Simulation summary

[rev-vdW-DF2//r2SCAN+rVV10] dimer-reconstructed (100) face of Si0.5Ge0.5 with OH bound to each dimer's silicon atom and H to its germanium partner, alternating sides along the row, etch step (*GeH)(*Si)2Si(OH) + HF(g) → (*GeH)(*Si)2SiF + H2O(g) (HF replacing OH), Si site with initial bond lengths Si–O 1.66 Å, Si–Si 2.35 and 2.36 Å, Si–Ge 2.47 Å, cleavage of the 1.66 Å bond, 1.22 nm² surface cell (remark: r2SCAN+rVV10 missed its lab check on barriers; one random arrangement of the alloy): forward barrier from the adsorbed state = 1.03 eV, barrier height relative to the separated reactants = 0.37 eV, energy barrier for the back reaction from the adsorbed product complex = 1.17 eV
[ωB97M-V/SMD//B3LYP-D4] H3O⁺-mediated hydrolytic rupture of the Hf–N bond of the oxidized hafnium nitride surface model Hf(OH)3-NH2 in aqueous acid, 1 M etchant, +3 explicit H2O, hydrolytic cleavage (remark: this method missed its lab check; the metal has fewer neighbors than in many solids, so may react far more easily than its film; the metal may hold too few waters; ωB97M-V's barriers on metals are below measured ones): ΔE‡_elec(gas) contribution to ΔG‡ (25 °C) = 59.3 kJ/mol, solvation contribution to the Gibbs free energy of activation (implicit solvent, 25 °C) = -18.0 kJ/mol, ΔZPE term of the free-energy barrier ΔG‡ at 25 °C = -0.7 kJ/mol, thermal enthalpy contribution to the Gibbs free energy of activation at 25 °C = -0.9 kJ/mol, −TΔS‡ at 25 °C = 3.2 kJ/mol
[DFT-PBEsol] polar orthorhombic Hf0.5Zr0.5O2 with Ti substituting for 12.5% of the cations, (001) film, +2% biaxial strain, Hf14Zr14Ti4O64 SQS cell, homogeneous polarization switching with polar and spacer layers interchanged (remark: the same calculation in r2SCAN+rVV10 missed its lab check; real films switch at far lower fields): forward-switching intrinsic Ec, from the steepest gradient of the energy–polarization path = 34.7 MV/cm, Ec,int from the path's maximum slope, backward direction = 24.2 MV/cm
[r2SCAN ΔSCF on r2SCAN+rVV10 geometries] (0001)-oriented hexagonal La2O3 with a hydroxylated surface carrying 10.0 OH sites per nm², surface O atom (bonded to H and 2 La; 0.2 Å above the adsorbate-free surface's top heavy atom) beside reacted XeF2 (split into Xe (with no bond to the surface) and 2 × F (on La)), surface coverage 0.83 nm⁻² (remark: its lab check passed, but had no case like this; one of several forms of this termination; the surface is metastable, as it has a lower form; the substrate's O line converged slowly; other products may be lower): initial-state contribution to the substrate-referenced oxygen 1s binding-energy shift = 0.59 eV
[transition-state theory with Eckart tunneling on PW6B95-D3(BJ)//ωB97X-D3(BJ)] gas-phase formation of V(SiCl3)Cl3 and SiCl4 from VCl4 and Si2Cl6 by silylation (remark: not checked against measurements): log₁₀ of the second-order rate constant (cm³ molecule⁻¹ s⁻¹) in the infinite-pressure limit at 100 °C = -43.2, log₁₀ of the second-order rate constant (cm³ molecule⁻¹ s⁻¹) in the infinite-pressure limit at 200 °C = -37.2, log₁₀ of the second-order rate constant (cm³ molecule⁻¹ s⁻¹) in the infinite-pressure limit at 300 °C = -33.3, log₁₀ of the second-order rate constant (cm³ molecule⁻¹ s⁻¹) in the infinite-pressure limit at 400 °C = -30.6
[ωB97M-V/C-PCM//B3LYP-D4] Si-C bond-breaking step in the aqueous etch of Si(OSiH3)(OH)2-CH3 (low-k organosilicate glass cluster model) by two HF, with 3 extra water molecules treated explicitly, 1 mol L⁻¹ preassembled etchant, via an associative pathway (remark: this method missed its lab check): ΔGRC relative to isolated reactants (T = 25 °C) = 23.0 kJ/mol, relative Gibbs free energy of TS1 (Si-F bond forming and 2 H transfers, 25 °C, separated reactants set to zero) = 83.7 kJ/mol, free energy of the adduct intermediate relative to the isolated reactants at 25 °C = 60.4 kJ/mol, free energy of the second transition state (Si–C bond breaking, 2 hydrogen transfers) with respect to the isolated reactants at 25 °C = 180.1 kJ/mol, Gibbs free energy of the product complex relative to the separated reactants at 25 °C = -85.5 kJ/mol
[binary-encounter-Bethe (BEB) theory on G0W0 levels//ωB97X-D3(BJ)] gaseous B(SiMe3)Cl2, name: dichloro(trimethylsilyl)borane (remark: not checked against measurements): total ionisation cross section σ_ion for 12 eV electrons = 0.515 Å², total ionisation cross section σ_ion for 15 eV electrons = 2.79 Å², total ionisation cross section σ_ion for 20 eV electrons = 8.19 Å², total ionisation cross section σ_ion for 30 eV electrons = 15.5 Å², total ionisation cross section σ_ion for 50 eV electrons = 20.9 Å², total ionisation cross section σ_ion for 70 eV electrons = 21.7 Å²
[rev-vdW-DF2] reaction SiH3CH3* → CH3* + SiH3* on Si-terminated PtSi(011) (axes b < a < c) precovered with 4.4 PF3 per nm², supercell area of 1.58 nm² (remark: counts from the reactant's rearranged layer; the search may have missed a lower arrangement of the layer): length of the breaking C-Si bond in the transition state = 2.28 Å, imaginary frequency of the transition state (magnitude, rigid slab) = 271 cm^-1, Bader charge on the adsorbate in the transition state (net) = 0.04 e, zero-point energy correction to the forward activation energy = 0.00 eV
[DFT-PBEsol] hexagonal BN, H–O complex (H_{i}–O_{N}), at the measured lattice, charge 0, Cs symmetry, local vibrational mode: the only one, mainly a stretch of B-H: harm. freq. = 2535 cm^-1
[DD-PBE0] a-In-Si-O (In:Si = 5:1) containing an H_i defect (remark: a learned potential made the glass; not checked against measurements): std. dev. over samples of the (+1/-1) CTL (lowest-energy site per charge state, hydride sites only at charge -1) = 0.15 eV
[r2SCAN on HSE06 geometries] MgO, Ti–F complex (TiMg–FO), charge 0, spin 3/2, about Cs symmetry, nucleus: O with 5 Mg at 2.05 to 2.11 Å and 1 Ti at 2.23 Å, 2.23 Å from the atom with the most spin: ¹⁷O quadrupolar coupling constant CQ = -0.28 MHz, Voronoi atomic spin population ρ = 0.043 electrons
[G0W0@ωB97X-D3(BJ)//ωB97X-D3(BJ)] gaseous B(GeH3)Cl2, name: dichloro(germyl)borane: vertical ionization energy from occupied level 1 (counted from the HOMO, degenerate levels as one) = 10.7 eV, vertical ionization energy from occupied level 2 (counted from the HOMO, degenerate levels as one) = 11.9 eV, vertical ionization energy from occupied level 3 (counted from the HOMO, degenerate levels as one) = 12.3 eV, vertical ionization energy from occupied level 4 (counted from the HOMO, degenerate levels as one) = 12.5 eV, vertical ionization energy from occupied level 5 (counted from the HOMO, degenerate levels as one) = 13.8 eV, vertical ionization energy from occupied level 6 (counted from the HOMO, degenerate levels as one) = 15.0 eV
[DFT-HSE06] GaP, H–vacancy complex (H_{i}–V_{Ga}), charge -1, spin 1/2, about Cs symmetry, nucleus: Ga with 4 P at 2.35 to 2.38 Å, 2.35 Å from the atom with the most spin: Voronoi atomic spin population ρ = 0.005 electrons, PAW-sphere s spin population of the atom = -0.004 electrons, PAW-sphere p spin population of the atom = -0.006 electrons, d contribution to the site's PAW-sphere spin magnetisation = 0.010 electrons
[DFT-r2SCAN] baddeleyite-type HfO2, N–Sn complex (N_{i}–Sn_{Hf}), charge state +1 (remark: such values missed their lab check, which had only other elements): initial-state Hf 4f BE shift vs. pristine bulk (one atom, 2.5 Å from defect center) = 0.17 eV, initial-state Hf 4f BE shift vs. pristine bulk (one atom, 2.9 Å from defect center) = 0.22 eV, initial-state Hf 4f BE shift vs. pristine bulk (one atom, 4.5 Å from defect center) = 0.38 eV
[DD-PBE0 on HSE06 geometries] baddeleyite (O2Zr), Mg–C complex (MgZr–CO), charge 0, spin 1, on the O site with 3 Zr at a mean 2.09 Å, about C1 symmetry, nucleus: O with 4 Zr at 2.11 to 2.32 Å, 2.61 Å from the atom with the most spin: ¹⁷O hyperfine coupling (Axx + Ayy + Azz)/3 = -13.2 MHz, anisotropic part b of the ¹⁷O hyperfine interaction (A∥ = a_iso + 2b) = -3.08 MHz, ¹⁷O quadrupolar coupling constant CQ = -0.92 MHz, Voronoi atomic spin population ρ = 0.045 electrons
[DFT-r2SCAN] AlCo [Pm-3m], helium trapped by the cobalt vacancy, He coordinated by 8 Al and 6 Co (remark: run without spin, though r2SCAN would give the crystal moments): He vibrational energy ħω (lowest of three modes, frozen host lattice) = 67 meV, He LVM energy (middle of 3 modes, fixed host) = 67 meV, ħω_max of the three He modes (fixed host) = 67 meV
[DFT-HSE06] 4H-SiC [P63mc], Sc on Si's site next to interstitial C, 4H polytype, charge -2, spin 1/2, on the quasi-cubic site of Si, about Cs symmetry, nucleus: C with 1 C at 1.39 Å, 2 Si at 1.73 to 1.86 Å and 1 Sc at 2.11 Å, part of the defect and with the most spin, mean of 2 alike: ¹³C Fermi contact term a = 13.6 MHz, ¹³C anisotropic hyperfine parameter b (A∥ = a + 2b) = 24.6 MHz, Voronoi atomic spin population ρ = 0.264 electrons, PAW-sphere s spin population of the atom = 0.006 electrons, PAW-sphere p spin population of the atom = 0.129 electrons
[r2SCAN+rVV10//rev-vdW-DF2] Si3H8 adsorbed on Si-terminated IrSi(011) (axes b < a < c) precovered with 2.5 CH2CHCH2 per nm², supercell area of 1.57 nm² (remark: the same calculation in rev-vdW-DF2 missed its lab check on clean surfaces; it may split as it lands): binding energy to the surface (negative if bound) = -0.45 eV
[DFT-r2SCAN] a-In–Ga–Zn–O with cation ratio In:Ga:Zn = 3:2:1, O atom (bonded to 3 In and 1 Ga; 2.96 Å from the defect) at an O vacancy holding two H (charge +2; as one H on metal and a hydroxyl; the missing O was bonded to 3 In and 1 Ga; nearest metals In at 2.1 Å, In at 2.2 Å, Ga at 2.4 Å, In at 2.4 Å and Ga at 3.7 Å) (remark: not checked against measurements; a learned potential made the glass; without the cell's charged background, about 0.2 eV higher per unit of positive charge; with the core hole its sign may differ): initial-state O 1s core-level binding energy shift relative to the O average in the defect-free film = 0.51 eV, initial-state ΔBE(O 1s) vs. the same atom without the defect = -0.17 eV
[PBEsol on rescaled r2SCAN geometries] one helium atom introduced into the amorphous Ta4N5 structure, in one cell, at the highest saddle of the easiest endless path, with nearby atoms N 1.88, N 1.88, N 1.90, Ta 1.98, Ta 2.44, Ta 2.48 Å away, without zero-point energy (remark: not checked against measurements; for H in metallic glasses such barriers are mostly above the measured ones; a learned potential made the glass): activation energy of permeation per atom, from He gas = 3.38 eV, energy barrier to diffusion E_diff = 2.79 eV
[DFT-HSE06] α-Al2O3, Zr–Ca complex (ZrAl–CaAl), charge +2, spin 1, about C1 symmetry, nucleus: Al with 6 O at 1.80 to 2.19 Å, 2.19 Å from the atom with the most spin: aluminum-27 nuclear quadrupole coupling eQV_zz/h = -6.51 MHz, EFG asymmetry (Vxx − Vyy)/Vzz = 0.84, Voronoi atomic spin population ρ = -0.006 electrons, PAW-sphere s spin population of the atom = -0.003 electrons, PAW-sphere p spin population of the atom = -0.004 electrons, d contribution to the site's PAW-sphere spin magnetisation = -0.001 electrons
[rev-vdW-DF2] SiH2CH3 adsorbed on (112)-oriented, Si-terminated tetragonal WSi2 after prior adsorption of 8.0 Cl atoms/nm², supercell area of 1.24 nm² (remark: this method missed its lab check on clean surfaces; the surface itself rearranges; the layer rearranges into a higher form than its reference, and a lower one may exist; the layer has a lower arrangement that the search missed; may include a further rebuilding of the surface): formation energy E_f with respect to gaseous CH4, SiH4 and H2 = 0.05 eV
[HSE06-D3(BJ) on r2SCAN+rVV10 geometries] one H2O molecule on freestanding 1H-MoS2 monolayer with a one-ring vacancy cluster of three Mo and three S atomic columns, at the saddle point for passage through the sheet (remark: the gas bonds to the opening on its way, and may stay there; the molecule can also react with the sheet): maximum magnitude of an atomic moment opposed to the main moment, PAW-sphere integrated = 0.72 μB, max. local moment magnitude (PAW sphere) = 0.72 μB, calculated gap between the highest occupied and lowest unoccupied states at Γ for a sheet supercell of 72 atoms = 0.92 eV
[HISS] an O vacancy near the interface of amorphous HfO2 on amorphous Al2O3, 1.9 Å into the amorphous Al2O3 from interface 1, at a site bonded to 3 Al (remark: one site in one model; a metastable level in HSE06; not converged with the cell's size; a lower structure may be missing; the same calculation in HSE06 missed its lab check): ε(+2/+1) − E_VBM, a-HfO2 = 4.95 eV